Within r²SCAN+U, TcNiBi2AcO9 (space group P21) (remark: the magnetic order is undecided) is found to have a maximum local magnetic moment of 1.64 μ_B, a μ0M of 0.12 T and an energy of the lowest non-ferromagnetic order relative to the ferromagnetic state of 0.0 meV per magnetic atom. Within hybrid DFT (HSE06), MnNiRb2Br6 (space group P4/mbm) is found to have an electronic band gap at the HSE06 level of 2.75 eV. La2C3N6 (space group C2/m) was studied in DFT-PBE, where its volume equals 20.0 A^3/atom. CrNaKO4 (space group P3m1) was studied in DFT (r2SCAN), where its heat of formation equals -2.10 eV/atom. LaRh4P12 (space group Im-3) was studied in DFT (r2SCAN), where its volume equals 15.7 A^3/atom. AgTl2SbTe4 (space group I-42m) was studied in r²SCAN+rVV10, where its heat of formation equals -0.15 eV/atom. Within PET-OMat, by classical dynamics at 300 K, Os2BaO6 (space group P-31m) (temperature: 1600) is found to have a linear expansion coefficient α at 300 K from uMLIP molecular dynamics of 5.5 ×10⁻⁶ K⁻¹. ordered Ba0.8Ca0.2S (space group R-3m) was studied in hybrid DFT (HSE06), where its calculated band gap equals 3.03 eV. Within DFT (r2SCAN), TiU2O6 (space group P2/c) is found to have a mass per unit volume of 9.07 g/cm³ and a cohesive energy Ec of 7.17 eV/atom. UMg3N4 (space group I4/mmm) was studied in DFT-PBE, where its magnetization M equals 0.00 μ_B/atom. Within r²SCAN+rVV10, SnBa2TeS2 (space group Cm) is found to have a weight loss as sulfur in the first decomposition step of 5.5 %. NiFe3P4 (space group Pm) was studied in DFT (r2SCAN), where its maximum local magnetic moment equals 1.34 μ_B, its μ0M equals 0.20 T, its absolute value of the spin polarization at EF equals 30 % and its energy of the lowest non-ferromagnetic order relative to the ferromagnetic state equals -12 meV per magnetic atom.